Computed values

Crystal  System  Functional  Remark  Result
clean GaN(101̄0)  surface Ga atom (bonded to 3 N, and to N of the adsorbate; level with the adsorbate-free surface's top heavy atom; Ga-N 1.87 to 1.98 Å, Ga-adsorbate N 2.04 Å; one of 2 alike) beside the adsorbed product of the step Hf(NMe2)4 → Hf(NMe2)3* + NMe2*, adsorbed at an areal density of 1.01/nm²  PBEsol ΔSCF on r²SCAN+rVV10 geometries  its lab check passed, but had no case like this; the product may have lower forms  Ga 2p3/2 relative binding energy (substrate line set to zero) 0.06 eV
hydroxyl-terminated beta-Ga₂O₃ (010) surface carrying 5.8 OH/nm² at terminal sites and 5.8 OH/nm² at bridging sites  Ga atom (in C2H6Ga; bonded to 2 C, and to 2 O of the surface) of the adsorbed product of the step O-H* + GaMe3 → O-GaMe2* + CH4, adsorbed at an areal density of 0.73/nm²  r²SCAN ΔSCF on r²SCAN+rVV10 geometries  not checked against measurements; the product may have lower forms  XPS shift ΔEB of Ga 2p3/2 relative to Ga with 3 C neighbours in trimethylgallium vapour -0.94 eV; initial-state part of the Ga 2p3/2 shift (relative to Ga bonded to 3 C in gaseous GaMe3) 0.02 eV; final-state (screening) part of the Ga 2p3/2 shift (relative to Ga bonded to 3 C in gaseous GaMe3) -0.96 eV
amorphous InGaZnO₄ with 6.9 OH groups/nm²  surface Ga atom (bonded to 5 O; 4.4 Å below the adsorbate-free surface's top heavy atom) beside reacted SiH2I2 (split into SiH2 (on O), I (on Zn) and I (on In)), adsorbed at an areal density of 0.86/nm²  PBEsol ΔSCF on r²SCAN+rVV10 geometries  its lab check passed, but had no case like this; one small patch, and a learned potential made the glass; the surface is metastable, as it has a lower form; other products may be lower  Ga 2p3/2 relative binding energy (substrate line set to zero) 0.24 eV
silanol-terminated SiO₂ (α-cristobalite, (101) face) with 4.9 single ≡Si–OH sites per nm²  Ga atom (in C2H6GaO3; bonded to 2 C, and to 2 O of the surface) of the adsorbed product of the step O-GaMe2* + O3 → O-GaMe(CH2-OOOH)* (earlier: GaMe3 binds at O-H and loses Me as CH4), adsorbed at an areal density of 0.61/nm²  HSE06 ΔSCF on r²SCAN+rVV10 geometries  not checked against measurements; the product may have lower forms  XPS shift ΔEB of Ga 2p3/2 relative to Ga with 3 C neighbours in trimethylgallium vapour 0.23 eV
bare GaAs(110)  surface Ga atom (bonded to 3 As, and to N of the adsorbate; 0.1 Å below the adsorbate-free surface's top heavy atom; one of 2 alike) beside the adsorbed product of the step Hf(NMe2)4 → Hf(NMe2)3* + NMe2*, coverage 0.74 per nm²  r²SCAN ΔSCF on r²SCAN+rVV10 geometries  its lab check passed, but had no case like this; the product may have lower forms  Ga 2p3/2 relative binding energy (substrate line set to zero) -0.22 eV; Ga 2p3/2 initial-state shift vs. the substrate line -0.55 eV; relaxation contribution to the Ga 2p3/2 chemical shift with respect to the substrate peak 0.33 eV
adsorbate-free Si(100) with buckled Si-Si dimers in a p(2×2) arrangement  Ga atom (in C4H10Ga; bonded to 2 C, and to Si of the surface) of reacted GaEt3 (split into C4H10Ga (on Si) and C2H5 (on Si)), adsorbed at an areal density of 0.85/nm²  PBEsol ΔSCF on r²SCAN+rVV10 geometries  not checked against measurements; other products may be lower  core-level Ga 2p3/2 binding-energy shift (relative to Ga bonded to 3 C in gaseous GaEt3) -0.97 eV
bare Mo(110)  Ga atom (in C2H6Ga; bonded to 2 C, and to 4 Mo of the surface) of the adsorbed product of the step GaMe3 → GaMe2* + Me*, coverage 0.89 per nm²  RPBE ΔSCF on r²SCAN+rVV10 geometries  not checked against measurements; the product may have lower forms  core-level Ga 2p3/2 binding-energy shift (relative to Ga bonded to 3 C in gaseous GaMe3, after adding the adsorbate-free surface's work function) -2.50 eV